DFT results

AcOBr [P4/nmm], (100) surface, 10.7 Å film by PBEsol => electron affinity (EA) 1.62 eV
orthorhombic Ga₂AlN₂P [Imm2], (100) surface, 8.5 Å film by r2SCAN => electron affinity (EA) 3.63 eV
rhombohedral AgF₂H [R-3m], (11-20) surface, 3.7 Å film by revTPSS => electron affinity (EA) 3.63 eV
monoclinic In₃Se₂S₂ [C2/m], (010) surface, 7.7 Å film by TASK => electron affinity (EA) 3.39 eV
trigonal Mg₂CdZnSe₄ [P3m1], (11-20) surface, 6.3 Å film by r2SCAN+D3(BJ)-ATM => electron affinity (EA) 3.40 eV
CsRbCaCl₄, thin film exposing the (100) face, about 8 Å thick, with Ba for the outermost Ca by HSEsol => electron affinity (EA) 1.37 eV
orthorhombic Ca₂GeS₄ [Fddd], (001) surface, 11.3 Å film by LDA => electron affinity (EA) 4.29 eV
monoclinic Ga₃BNAs₃ [Cm], (010) surface, 9.1 Å film by mBEEF => electron affinity (EA) 4.38 eV